According to LDA, Hf0.5Zr0.5O2 in the tetragonal P42/nmc structure with Y replacing 6.25% of the cations, charge-balanced by vacancies on 1.56% of the O sites (-3% biaxial strain relative to the polar phase's (001) plane, lowest-energy orientation for this phase, one Hf15Zr15Y2O63 SQS cell) (remark: not checked against measurements) has a calculated band-gap energy (counting any defect levels) of 3.99 eV.

According to HSE06, monoclinic (P21/c) HfO2 with V on 3.12% of the cation sites and N on 1.56% of the anion sites (stress-free, one quasi-random Hf31VO63N cell) (remark: not checked against measurements) has a calculated band-gap energy (counting any defect levels) of 3.96 eV.

According to HSE06 on r²SCAN+rVV10 geometries, 4H hexagonal LaGaO3 (stress-free, space group Cc) (remark: not checked against measurements; the 4H hexagonal cell's phonons weren't tested) has a calculated band-gap energy of 5.75 eV.

According to HSE06 on r²SCAN+rVV10 geometries, ytterbium-doped Hf0.5Zr0.5O2, monoclinic P21/c polymorph, 6.25% cation-site substitution, 1.56% of O sites vacant as compensation (cell and ions relaxed to zero stress, single Hf15Zr15Yb2O63 SQS cell) (remark: not checked against measurements; 4f levels left out) has a calculated band-gap energy (counting any defect levels) of 4.94 eV.

According to HSE06 on r²SCAN+rVV10 geometries, scandium-doped wurtzite GaN (37.5% of cation sites) (zero stress, single Ga30Sc18N48 SQS, lowest-energy unconstrained switching path found, 48 f.u. reversed) has a calculated band-gap energy (at the transition state) of 3.34 eV.

According to HSE06 on r²SCAN+rVV10 geometries, wurtzite GaN with Zn on 16.7% of the cation sites and Hf on 16.7% of the cation sites ((0001) film at 0% biaxial strain, one quasi-random Ga32Zn8Hf8N48 cell) (remark: this method missed its lab check) has a calculated band-gap energy (counting any defect levels) of 2.54 eV.

At the r2SCAN level, Mg-Zr co-doped h-BN-like GaN (25% Mg, 25% Zr of cation sites), constrained to be planar (cell and ions relaxed to zero stress, single Ga24Mg12Zr12N48 SQS cell) (remark: the same calculation in HSE06 missed its lab check) shows a calculated band-gap energy (counting any defect levels) of 1.66 eV.

According to HSE06 on r²SCAN+rVV10 geometries, cation-codoped polar orthorhombic ZrO2 containing Gd (3.12% of cation sites) and Ta (3.12% of cation sites) (cell and ions relaxed to zero stress, single Zr30GdTaO64 SQS cell) (remark: not checked against measurements; 4f levels left out) has a calculated band-gap energy (counting any defect levels) of 5.25 eV.

According to HSE06 on r²SCAN+rVV10 geometries, a two-quintuple-layer α-In2Se3 slab with stacking sequence AcBbA-BcCaB and both tetrahedral sides adjoining the van der Waals gap (-4% in-plane biaxial strain, sites labeled bottom to top, uppercase for anions and lowercase for cations) (remark: not checked against measurements; a layer's own planes slip at some shifts, so it may keep its form only by symmetry) has a calculated band-gap energy of 1.28 eV.

According to r2SCAN, co-substituted orthorhombic HfO2 (space group Pbcn, No. 60) with 3.12% Y occupancy of the cation sites and 1.56% F occupancy of the anion sites (cell and ions relaxed to zero stress, single Hf31YO63F SQS cell) (remark: not checked against measurements) has a calculated band-gap energy (counting any defect levels) of 5.34 eV.

At the r2SCAN level, cubic rocksalt (B1) AlN with zinc and hafnium substituting 4.17% and 4.17% of the cations, respectively (cell and ions relaxed to zero stress, single Al44Zn2Hf2N48 SQS cell) (remark: the same calculation in HSE06 missed its lab check) shows a calculated band-gap energy (counting any defect levels) of 3.44 eV.

According to HSE06 on r²SCAN+rVV10 geometries, wurtzite Al0.67Sc0.33N in which Mg replaces 4.17% of the cations and O replaces 4.17% of the anions (zero stress, single Al30Sc16Mg2N46O2 SQS, lowest-energy unconstrained switching path found, 48 f.u. reversed) has a calculated band-gap energy (at the transition state) of 2.89 eV.

According to LDA, polar orthorhombic (Pca21) ZrO2 with Ca on 3.12% of the cation sites and Nb on 6.25% of the cation sites (stress-free, one quasi-random Zr29Nb2CaO64 cell) (remark: not checked against measurements) has a calculated band-gap energy (counting any defect levels) of 3.15 eV.

At the HSE06 on r²SCAN+rVV10 geometries level, MgCl2 on H-MoTe2 (antiparallel heterobilayer, AbA BaC stacking) (atomic planes listed from the bottom, A/B/C for anions, layers strained to share one in-plane unit cell) (remark: not checked against measurements) shows a calculated band-gap energy of 1.45 eV.

At the HSE06 on r²SCAN+rVV10 geometries level, wz-GaN:Zn,Ti with 16.7% Zn and 16.7% Ti as percentages of all cation sites (stress-free, one Ga32Zn8Ti8N48 SQS, homogeneous ferroelectric reversal along the path through the layered-hexagonal nonpolar reference) shows a calculated band-gap energy (at the transition state) of 1.94 eV.

At the HSE06 on r²SCAN+rVV10 geometries level, magnesium-doped wurtzite ZnO (50% of cation sites) ((0001) film, in-plane biaxial strain +1%, a single quasi-random Zn24Mg24O48 configuration, best (lowest) unconstrained path found for reversing P in 48 f.u.) shows a calculated band-gap energy (at the transition state) of 3.71 eV.

At the LDA level, tantalum-doped TiO2 (anatase) with titanium vacancies (Ti sites per 12 f.u.: 4 substituted, 1 empty) (relaxed to zero stress, lowest-energy configuration sampled, SG P1) (remark: not checked against measurements) shows a calculated band-gap energy of 2.33 eV.

According to HSE06 on r²SCAN+rVV10 geometries, a SrTiO3-based perovskite alloy with 4 Y on the Sr sublattice and 4 Al on the Ti sublattice per 8 formula units (stress-free P1 structure, one SQS configuration) (remark: not checked against measurements) has a calculated band-gap energy of 4.16 eV.

According to HSE06 on r²SCAN+rVV10 geometries, wz-AlN:Zn,Ti with 8.33% Zn and 8.33% Ti as percentages of all cation sites (stress-free, one Al40Zn4Ti4N48 SQS, homogeneous ferroelectric reversal along the path through the layered-hexagonal nonpolar reference) has a calculated band-gap energy (at the transition state) of 2.55 eV.

According to HSE06 on r²SCAN+rVV10 geometries, polar orthorhombic (Pca21) Hf0.5Zr0.5O2 with Ti on 6.25% of the cation sites ((001) film at -3% biaxial strain, one quasi-random Hf15Zr15Ti2O64 cell) (remark: not checked against measurements) has a calculated band-gap energy (counting any defect levels) of 4.74 eV.

At the HSE06 on r²SCAN+rVV10 geometries level, parallel-stacked bilayer WSe2 in AbA BcB registry (+4% in-plane biaxial strain, sites labeled bottom to top, uppercase for anions and lowercase for cations) (remark: not checked against measurements) shows a calculated band-gap energy of 1.03 eV.

According to HSE06 on r²SCAN+rVV10 geometries, the 180° domain wall on (010) in polar orthorhombic (Pca21) HfO2 (with the tetragonal pattern reversed and the polar layers shifted by half a cell, strained across the polar axis by 0% along a and -1.5% along b) (remark: not checked against measurements) has a calculated band-gap energy (of a single domain, on the supercell's k-mesh) of 6.13 eV, a calculated band-gap energy (with the walls, on the supercell's k-mesh) of 5.45 eV, an upward shift of the valence band top from its single-domain position of 0.40 eV and a CBO relative to a single domain of -0.28 eV.

At the HSE06 level, wurtzite Al0.75Sc0.25N with Y on 12.5% of the cation sites (stress-free, one quasi-random Al30Sc12Y6N48 cell) (remark: this method missed its lab check) shows a calculated band-gap energy (counting any defect levels) of 4.41 eV.

At the LDA level, zincblende Al0.75Sc0.25N with 6.25% Ge and 2.08% charge-compensating vacancies on the cation sublattice (cell and ions relaxed to zero stress, single Al32Sc12Ge3N48 SQS cell) (remark: the same calculation in HSE06 missed its lab check) shows a calculated band-gap energy (counting any defect levels) of 1.82 eV.

According to HSE06 on r²SCAN+rVV10 geometries, cation-codoped polar orthorhombic HfO2 containing Al (6.25% of cation sites) and Ta (6.25% of cation sites) (fully relaxed at zero stress, one Hf28Al2Ta2O64 special quasirandom structure, uniform switching path that exchanges the polar and spacer layers) has a calculated band-gap energy (at the transition state) of 5.70 eV.

At the r²SCAN+rVV10 level, a zb-AlN supercell with Zn substituted at 6.25% of the cation positions and 2.08% of the N positions emptied to compensate (cell and ions relaxed to zero stress, single Al45Zn3N47 SQS cell) (remark: the same calculation in HSE06 missed its lab check) shows a calculated band-gap energy (counting any defect levels) of 1.37 eV.

According to LDA, wurtzite AlN with Mg on 12.5% of the cation sites and Hf on 12.5% of the cation sites, with the dopants confined to every second basal plane (stress-free, Al36Mg6Hf6N48 cell) (remark: the same calculation in HSE06 missed its lab check) has a calculated band-gap energy (counting any defect levels) of 2.46 eV.

At the HSE06 on r²SCAN+rVV10 geometries level, zincblende ZnO with 2.08% Ti and 2.08% charge-compensating vacancies on the cation sublattice (cell and ions relaxed to zero stress, single Zn46TiO48 SQS cell) (remark: this method missed its lab check) shows a calculated band-gap energy (counting any defect levels) of 2.33 eV.

At the r²SCAN+rVV10 level, ZrO2 in the tetragonal P42/nmc structure with Mg replacing 6.25% of the cations, charge-balanced by vacancies on 3.12% of the O sites (+2% biaxial strain relative to the polar phase's (111) plane, lowest-energy orientation for this phase, one Zr30Mg2O62 SQS cell) (remark: not checked against measurements; the tetragonal cell is distorted, and is tetragonal only on average) shows a calculated band-gap energy (counting any defect levels) of 4.33 eV.

At the HSE06 on r²SCAN+rVV10 geometries level, 12.5 cat.% Gd + 6.25 cat.% Ge co-doped tetragonal Hf0.5Zr0.5O2 (P42/nmc) with compensating O vacancies on 3.12% of O sites (cell and ions relaxed to zero stress, single Hf13Zr13Gd4Ge2O62 SQS cell) (remark: not checked against measurements; 4f levels left out) shows a calculated band-gap energy (counting any defect levels) of 5.52 eV.

At the HSE06 on r²SCAN+rVV10 geometries level, layer-doped Pca21 HfO2 (Al cation fraction 12.5%, adjacent cation planes parallel to the ab plane filled in succession, charge compensated by vacancies on 3.12% of the O sublattice) (Hf28Al4O62 cell at its equilibrium lattice parameters) (remark: not checked against measurements) shows a calculated band-gap energy (counting any defect levels) of 5.61 eV.

At the r²SCAN+rVV10 level, HfO2 in the tetragonal P42/nmc structure with Ca replacing 3.12% of the cations, charge-balanced by vacancies on 1.56% of the O sites (0% biaxial strain relative to the polar phase's (111) plane, lowest-energy orientation for this phase, one Hf31CaO63 SQS cell) (remark: not checked against measurements; the tetragonal cell is distorted, and is tetragonal only on average) shows a calculated band-gap energy (counting any defect levels) of 4.64 eV.